{"compound": "TlFeSbF₆", "space_group": "No. 1", "method": "HSE", "calculated lowest direct bandgap [eV]": 3.79, "calculated electronic band gap Eg with SOC included [eV]": 3.57}
{"compound": "K₃TlI₄", "space_group": "No. 139", "method": "HSE", "calculated lowest direct bandgap [eV]": 3.60, "calculated electronic band gap Eg with SOC included [eV]": 3.03, "calculated direct gap Eg,dir with spin-orbit coupling included [eV]": 3.03}
{"compound": "CsInGeCl₆", "space_group": "No. 149", "method": "HSE", "calculated lowest direct bandgap [eV]": 4.14, "calculated electronic band gap Eg with SOC included [eV]": 3.94}
{"compound": "CsK3Ag2Sb2", "space_group": "Pm", "method": "r2SCAN+rVV10", "calculated lowest direct bandgap [eV]": 1.35, "calculated electronic band gap Eg with SOC included [eV]": 1.27}
{"compound": "C₁₂H₁₂Cl₃FN₄O₃S", "space_group": "No. 1", "method": "HSE", "calculated lowest direct bandgap [eV]": 4.40, "calculated electronic band gap Eg with SOC included [eV]": 4.35}
{"compound": "K2NaScBi2", "space_group": "Ibam", "method": "HSE", "calculated lowest direct bandgap [eV]": 1.52, "calculated electronic band gap Eg with SOC included [eV]": 1.22, "calculated direct gap Eg,dir with spin-orbit coupling included [eV]": 1.38}
{"compound": "PbSiO3", "space_group": "P2/c", "method": "r²SCAN", "calculated lowest direct bandgap [eV]": 3.55, "calculated electronic band gap Eg with SOC included [eV]": 3.31}
{"compound": "RbLiHfS₃", "space_group": "No. 63", "method": "HSE", "calculated lowest direct bandgap [eV]": 2.66, "calculated electronic band gap Eg with SOC included [eV]": 2.48, "calculated direct gap Eg,dir with spin-orbit coupling included [eV]": 2.64}